Calculated properties

[DFT (r2SCAN)] Y6Pt13Al4 in Im-3m: D(EF) = 0.27 per eV per atom
[DFT (r2SCAN)] La3PdAl3Ge2 in P-62m: Ge-site Vzz = -14.5 ×10²¹ V/m², EFG asymmetry (Ge) = 0.00, abs(CQ) for Ge = 68.6 MHz, highest zero-field quadrupole resonance frequency of the Ge nuclei = 11.4 MHz
[HSE06+SOC] rock-salt AgF: electron DOS mass mde = 0.43 m₀, effective conduction band density of states (300 K) = 7e+18 cm^-3, mh = 1.6 m₀, valence-band density-of-states effective mass = 16 m₀, valence-band effective DOS at 300 K = 1.6e+21 cm^-3
[DFT (r2SCAN)] Mg3V2O8 in Cmce: V 3d orbital occupancy per atom = 2.9, barycentre of the filled part of the V 3d band referenced to the valence band edge Ev = -3.10 eV, O 2p orbital occupancy per atom = 5.0, barycentre of the filled part of the O 2p band referenced to the valence band edge Ev = -2.07 eV
[DFT (r2SCAN)] Rb4Re6S13 in C2/c: r2SCAN band gap without spin-orbit coupling = 1.58 eV
[r2SCAN+rVV10] Na3Ca2EuBiSb2 in Amm2: Ca-site Vzz = 1.92 ×10²¹ V/m², EFG asymmetry (Ca) = 0.15, abs(CQ) for Ca = 1.89 MHz, highest zero-field quadrupole resonance frequency of the Ca nuclei = 0.404 MHz, Eu-site Vzz = 10.5 ×10²¹ V/m², EFG asymmetry (Eu) = 0.06
[DFT (r2SCAN)] Mg5Pt2Bi2 in Cmce: calculated band gap with SOC = 0.00 eV
[DFT (r2SCAN)] HfFeRuSi in F-43m: incompressibility = 235 GPa
[DFT (r2SCAN)] Pd2Tl in Pnma: shear modulus of elasticity = 29.2 GPa, Young's modulus = 81.5 GPa, ν = 0.39, calculated density = 13.3 g cm⁻³, bulk modulus (K) = 128 GPa, universal anisotropy = 1.1
[DFT (r2SCAN)] ScIr4Ge2 in P42/mnm: atomic volume = 16.0 Å³/atom
[DFT (r2SCAN)] Fe3Al9Si in P63/mmc: worst-axis resistivity scaling figure of merit ρ0 × λ = 27.4 ×10⁻¹⁶ Ω m²
[DFT (r2SCAN)] Sc2ZrAg in P4/mmm: C_abs/V of a small sphere in water (400–700 nm) = 20 μm²/μm³, C_abs/V of a small sphere in water (700–1350 nm) = 5.3 μm²/μm³
[DFT (r2SCAN)] Y4GaS3 in I4/mmm: average Bader volume of Y = 15.8 Å^3, average Bader volume of Ga = 32.4 Å^3, average Bader volume of S = 27.8 Å^3
[DFT (r2SCAN)] La2ZrRh4As3 in P-4m2: average Bader volume of La = 20.9 Å^3, average Bader volume of Zr = 14.7 Å^3, average Bader volume of Rh = 19.5 Å^3, average Bader volume of As = 19.0 Å^3
[r2SCAN+rVV10] K2PaBr2Cl4 in I4/mmm: electron band mass = 7.60 m₀
[hybrid DFT (HSE06)] GdBi3O4Cl4 in Pmm2: calculated minimum direct band gap = 3.80 eV, calculated band gap with SOC = 3.36 eV
[DFT (r2SCAN)] Li8OBr3Cl3 in R-3m: energy above hull (E_hull) = 36 meV atom⁻¹, cohesive energy per atom = 3.44 eV/atom, calculated density = 2.52 g cm⁻³
[DFT (r2SCAN)] KNaPa2S5 in I4/mcm: on-site magnetic moment m_Pa = 0.80 Bohr magnetons
[DFT (r2SCAN)] Ta3V8Al in R3m: C_abs/V of a small sphere in water (400–700 nm) = 10 μm²/μm³, C_abs/V of a small sphere in water (700–1350 nm) = 4.1 μm²/μm³
[DFT (r2SCAN)] Sr2Au4Ge3Si in P-4m2: partial DOS of Sr 4d states at EF per eV and Sr atom = 0.31, partial DOS of Au 5d states at EF per eV and Au atom = 0.12, partial DOS of Ge 4s states at EF per eV and Ge atom = 0.065, partial DOS of Ge 4p states at EF per eV and Ge atom = 0.47, partial DOS of Si 3p states at EF per eV and Si atom = 0.43
[DFT (r2SCAN)] TiTa14Nb in Cmmm: imaginary part of the interband dielectric function at 3 eV = 15, imaginary part of the interband dielectric function at 5 eV = 16
[r2SCAN+SOC] CsIn5S8 in C2/m: valence-band spin splitting = 0.00 meV, valence-band spin-splitting coefficient α = 0.00 eV Å, spin splitting of the conduction band = 0.00 meV, conduction-band spin-splitting coefficient α = 0.00 eV Å
[DFT (r2SCAN)] YAgSeS in P21: Ag–S nearest-neighbor distance = 2.62 Å, Ag–Se nearest-neighbor distance = 2.68 Å, Y–S nearest-neighbor distance = 2.75 Å
[DFT (r2SCAN)] CuRhIrS4 in Imma: plasma frequency = 2.00 eV, vF,rms = 2.15 ×10⁵ m/s, product of resistivity and mean free path = 27.7 ×10⁻¹⁶ Ω m², lowest plasma frequency ωp = 1.86 eV, highest plasma frequency ωp in any direction = 2.11 eV, ρλ product along the best axis = 25.3 ×10⁻¹⁶ Ω m²
[DFT (r2SCAN)] HfFeSb in F-43m: bare intraband plasma frequency ħω_p = 3.11 eV, lowest plasmon energy ħω_pl = 17.96 eV, solar-weighted absorptance of an optically thick sample = 59 %, VLT (10 nm film) = 31 %, mean interband ε″ (800–2500 nm) = 6.4
[DFT (r2SCAN)] MnCo4In in F-43m: plasma frequency = 5.90 eV, vF,rms = 4.42 ×10⁵ m/s, product of resistivity and mean free path = 8.13 ×10⁻¹⁶ Ω m², degree of spin polarization of the current = 54 %
[r2SCAN+rVV10 shifted to the HSE06 gap] C10H15N3O5 in P21: real part of the refractive index at 589 nm with the electric field 39° off the a axis = 1.56, n (E ∥ b, λ = 589 nm) = 1.70, n (λ = 589 nm, E at 42° to c) = 1.83
[r2SCAN+rVV10 shifted to the HSE06 gap] K2BaSbF in P4/mmm: calculated offset of the absorption onset above the band gap = 0.02 eV, threshold energy for direct absorption of 10 per micrometer = 2.40 eV, direct absorption coefficient at 589 nm = 8.0 per μm, ideal solar cell efficiency for a 0.5 μm thick absorber with direct absorption only = 32.1 %
[DFT (r2SCAN)] ZrNb2P in Cmcm (remark: metallic, and in good metals electrons carry most of the heat): ratio of bulk modulus to shear modulus = 1.81, longitudinal wave velocity = 6.44 km/s, vt = 3.63 km/s, mean acoustic wave velocity = 4.04 km/s, TD = 462 K, minimum lattice thermal conductivity κ_min = 1.1 W/m·K
[r2SCAN+rVV10] Sr3Sc2Bi4 in C2/m: imaginary part of the interband dielectric function at 3 eV = 9.1, imaginary part of the interband dielectric function at 5 eV = 8.8
[DFT (r2SCAN)] Sc2HfCo9 in R-3m: calculated density = 8.41 g cm⁻³
[r2SCAN+U] Mn2ScInO6 in R3: Sc-site Vzz = 3.17 ×10²¹ V/m², EFG asymmetry (Sc) = 0.00, abs(CQ) for Sc = 16.9 MHz, highest zero-field quadrupole resonance frequency of the Sc nuclei = 3.61 MHz, In-site Vzz = 5.10 ×10²¹ V/m², EFG asymmetry (In) = 0.00